| formula | symmetry | case | functional | remark | γ_surf [J/m²] | expt. |
|---|---|---|---|---|---|---|
| Co2NiSi6 | I4/mmm, no. 139 | (100) surface, 7.6 Å slab | DFT-PBEsol | doubtful: it includes the strain energy of another functional's geometry | 1.9 | - |
| CoPdSi2 | P2_1/m, no. 11 | (010) surface, 8.2 Å slab | DFT-PBE | - | 1.8 | - |
| In2AlP2As | P3m1, no. 156 | (11-20) surface, 6.2 Å slab | DFT-PBE | - | 0.6 | - |
| Pt | - | (110) surface, 15.2 Å slab | MACE-MPA-0 (machine-learned potential) | - | 2.1 | Pt (Fm-3m): mean surface energy 2.28 J/m² (at the melting point) |
| RhPt | R-3m | (11-20) surface, 6.8 Å film | DFT-PBEsol | - | 2.5 | - |
| NbMoN2 | P-6m2, no. 187 | (11-20) surface, 8.8 Å slab | DFT-PBE | doubtful: it includes the strain energy of another functional's geometry | 1.6 | - |
| ordered Hg0.25Zn0.75S | P3m1, no. 156 | (11-20) surface, 7.7 Å slab | DFT-PBEsol | - | 0.3 | - |
| beta-Si3N4 | P63/m | (0001) surface, 4.4 Å film | PET-MAD-S 1.6+D3(BJ) (machine-learned potential) | - | 3.3 | Si3N4 (phase not stated): mean surface energy 1.8 J/m² (clean powder) |
| marcasite-type OsP2 | Pnnm | (010) surface, 5.9 Å film | DFT-PBE | doubtful: it includes the strain energy of another functional's geometry | 1.8 | - |
| ordered Ga0.5In0.5N | R-3m, no. 166 | (11-20) surface, 7.9 Å slab | PBE+D3(BJ) | doubtful: it includes the strain energy of another functional's geometry | 1.9 | - |
| NaBiS2 | Fdd2, no. 43 | (100) surface, 9.9 Å slab | PW91 | doubtful: it includes the strain energy of another functional's geometry | 0.5 | - |
| SrZn2Si2 | Imm2, no. 44 | (010) surface, 4.4 Å slab | DFT (LDA) | doubtful: it includes the strain energy of another functional's geometry | 1.0 | - |
| PtPdSi2 | Pmc2_1, no. 26 | (010) surface, 6.1 Å slab | PET-OMAD-S (machine-learned potential) | - | 2.1 | - |
| Ni2AuSn | Cmcm | (001) surface, 6.4 Å film | DFT-PBEsol | - | 1.3 | - |
| PbGe | P3m1, no. 156 | (11-20) surface, 7.8 Å slab | PET-OMAD-S (machine-learned potential) | - | 0.4 | - |
| Mn2CoO3 | Immm, no. 71 | (001) surface, 13.4 Å slab | rigid-ion Morse (force field) | - | 1.7 | - |
| ordered GaP0.5Sb0.5 | P3m1, no. 156 | (11-20) surface, 4.1 Å slab | PET-OMAD-S (machine-learned potential) | - | 0.5 | - |
| NiMg | Pm-3m, no. 221 | (110) surface, 12.8 Å slab | DFT (LDA) | - | 1.3 | - |
| Cd3Zn2S3Se2 | R3m | (11-20) surface, 8.1 Å film | AM05 | doubtful: it includes the strain energy of another functional's geometry | 0.3 | - |
| In2GaAsSb2 | Imm2 | (010) surface, 5.7 Å film | PET-MAD-S 1.6 (machine-learned potential) | - | 0.3 | - |
| cubic Ag2O | - | (111) surface, 8.2 Å slab | PBE+D3(BJ) | doubtful: it includes the strain energy of another functional's geometry | 0.7 | - |
| GaAs | - | (110) surface, 16.3 Å slab | rSCAN | doubtful: it includes the strain energy of another functional's geometry | 0.7 | surface energy 0.76 J/m² ((110) face, fracture surface energy) |
| ZnAl | R-3m | (11-20) surface, 5.7 Å film | DFT-PBE | - | 0.8 | - |
| ordered Zn0.5Cd0.5O | P4/mmm, no. 123 | (110) surface, 4.6 Å slab | MACE-MPA-0 (machine-learned potential) | - | 0.4 | - |